Compound & Space group & Theory & Result \\
\hline
Ra$_{2}$SeF$_{2}$ & I4/mmm & DFT (PBEsol) & polycrystalline shear modulus in the Voigt-Reuss-Hill approximation 18.99 GPa; VRH Young's modulus 49.81 GPa; stiffness matrix element C11 82.81 GPa; stiffness matrix element C12 19.29 GPa; stiffness matrix element C13 28.11 GPa \\
HfZr$_{5}$In$_{3}$N$_{3}$ & Cm & PET-OMat-S (machine-learned potential) & polycrystalline shear modulus in the Voigt-Reuss-Hill approximation 71.14 GPa; VRH Young's modulus 180.1 GPa; ν$_{H}$ 0.266; longitudinal sound velocity v$_{l}$ (polycrystalline) 5.263 km/s; shear sound speed (polycrystalline) 2.974 km/s; elastic-constant Debye temperature T$_{D}$ 378.8 K \\
Zn$_{2}$SeTe & Pmc2$_{1}$ & PET-OMat-S (machine-learned potential) & polycrystalline shear modulus in the Voigt-Reuss-Hill approximation 23.95 GPa; VRH Young's modulus 61.52 GPa; ν$_{H}$ 0.284; longitudinal sound velocity v$_{l}$ (polycrystalline) 3.879 km/s; shear sound speed (polycrystalline) 2.130 km/s; elastic-constant Debye temperature T$_{D}$ 237.0 K \\
NbMo$_{5}$ & Cmmm & PET-OMat-S (machine-learned potential) & polycrystalline shear modulus in the Voigt-Reuss-Hill approximation 99.23 GPa; VRH Young's modulus 261.0 GPa; ν$_{H}$ 0.315; longitudinal sound velocity v$_{l}$ (polycrystalline) 6.125 km/s; shear sound speed (polycrystalline) 3.181 km/s; elastic-constant Debye temperature T$_{D}$ 419.2 K \\
Pb$_{4}$Cd$_{2}$Se$_{5}$Te & P$\bar{3}$m1 & DFT (PBEsol) & polycrystalline shear modulus in the Voigt-Reuss-Hill approximation 26.44 GPa; VRH Young's modulus 68.68 GPa; stiffness matrix element C11 89.35 GPa; stiffness matrix element C12 37.70 GPa; stiffness matrix element C13 44.08 GPa \\
TiSiS$_{4}$ & I4$_{1}$/amd & PET-OMat-S (machine-learned potential) & polycrystalline shear modulus in the Voigt-Reuss-Hill approximation 40.38 GPa; VRH Young's modulus 103.6 GPa; stiffness matrix element C11 117.1 GPa; stiffness matrix element C12 34.49 GPa; stiffness matrix element C13 57.97 GPa; stiffness matrix element C33 228.3 GPa \\
HfGaAl$_{2}$ & I4/mmm & PET-OMat-S (machine-learned potential) & polycrystalline shear modulus in the Voigt-Reuss-Hill approximation 70.05 GPa; VRH Young's modulus 171.8 GPa; stiffness matrix element C11 167.0 GPa; stiffness matrix element C12 96.03 GPa; stiffness matrix element C13 56.66 GPa; stiffness matrix element C33 189.3 GPa \\
TiVMoIr & F$\bar{4}$3m & PET-OMat-S (machine-learned potential) & polycrystalline shear modulus in the Voigt-Reuss-Hill approximation 105.0 GPa; VRH Young's modulus 272.4 GPa; stiffness matrix element C11 413.2 GPa; stiffness matrix element C12 129.2 GPa; stiffness matrix element C44 85.62 GPa; ν$_{H}$ 0.297 \\
HfPb$_{2}$GeO$_{8}$ & Cmm2 & PET-OMat-S (machine-learned potential) & polycrystalline shear modulus in the Voigt-Reuss-Hill approximation 70.65 GPa; VRH Young's modulus 184.1 GPa; ν$_{H}$ 0.303; longitudinal sound velocity v$_{l}$ (polycrystalline) 5.410 km/s; shear sound speed (polycrystalline) 2.877 km/s; elastic-constant Debye temperature T$_{D}$ 408.4 K \\
CdHg$_{4}$STe$_{4}$ & Imm2 & PET-MAD-S 1.6 (machine-learned potential) & polycrystalline shear modulus in the Voigt-Reuss-Hill approximation 12.85 GPa; VRH Young's modulus 34.94 GPa; ν$_{H}$ 0.360; longitudinal sound velocity v$_{l}$ (polycrystalline) 2.843 km/s; shear sound speed (polycrystalline) 1.331 km/s; elastic-constant Debye temperature T$_{D}$ 138.6 K \\
IrNiSi$_{2}$ & Pmc2$_{1}$ & MACE-MPA-0 (machine-learned potential) & polycrystalline shear modulus in the Voigt-Reuss-Hill approximation 75.56 GPa; VRH Young's modulus 198.6 GPa; ν$_{H}$ 0.314; longitudinal sound velocity v$_{l}$ (polycrystalline) 5.393 km/s; shear sound speed (polycrystalline) 2.808 km/s; elastic-constant Debye temperature T$_{D}$ 394.8 K \\
Mg$_{3}$SnS$_{4}$ & P4/mmm & PET-OMAD-S (machine-learned potential) & polycrystalline shear modulus in the Voigt-Reuss-Hill approximation 40.28 GPa; VRH Young's modulus 101.0 GPa; stiffness matrix element C11 118.0 GPa; stiffness matrix element C12 50.71 GPa; stiffness matrix element C13 32.73 GPa; stiffness matrix element C33 145.3 GPa \\
In4Sb3As & Pm-3m & PET-OMAD-S (machine-learned potential) & polycrystalline shear modulus in the Voigt-Reuss-Hill approximation 16.07 GPa; VRH Young's modulus 43.95 GPa; max. Γ phonon freq. (computed cell) 148.6 cm^-1; ν$_{H}$ 0.367 \\
Ba$_{2}$AlTaO$_{6}$ & Fm$\bar{3}$m & MACE-MPA-0+D3(BJ) (machine-learned potential) & polycrystalline shear modulus in the Voigt-Reuss-Hill approximation 101.2 GPa; VRH Young's modulus 253.2 GPa; stiffness matrix element C11 263.3 GPa; stiffness matrix element C12 122.9 GPa; stiffness matrix element C44 129.3 GPa; ν$_{H}$ 0.251 \\
Ti$_{4}$MoCu$_{3}$ & P4/mmm & EAM (force field) & polycrystalline shear modulus in the Voigt-Reuss-Hill approximation 49.12 GPa; VRH Young's modulus 130.2 GPa; stiffness matrix element C11 157.8 GPa; stiffness matrix element C12 108.5 GPa; stiffness matrix element C13 109.5 GPa; stiffness matrix element C33 147.0 GPa \\
NiGa$_{2}$Al$_{6}$ & P$\bar{6}$2m & PET-OMat-S (machine-learned potential) & polycrystalline shear modulus in the Voigt-Reuss-Hill approximation 32.12 GPa; VRH Young's modulus 84.47 GPa; stiffness matrix element C11 130.7 GPa; stiffness matrix element C12 49.52 GPa; stiffness matrix element C13 58.09 GPa; stiffness matrix element C33 96.43 GPa \\